| Formula | Space group | Theory | Principal component of the electric field gradient at the niobium site [×10²¹ V/m²] | (V$_{xx}$ − V$_{yy}$)/V$_{zz}$ at the Nb site | Modulus of the niobium nuclear quadrupole coupling e²Qq/h [MHz] | Highest Nb NQR frequency [MHz] | Principal component of the electric field gradient at the oxygen site [×10²¹ V/m²] | (V$_{xx}$ − V$_{yy}$)/V$_{zz}$ at the O site |
|---|---|---|---|---|---|---|---|---|
| NbOF3 | P42/mnm | r²SCAN+rVV10 | -17.3 | 0.11 | 134 | 22.2 | 1.37 | 0.50 |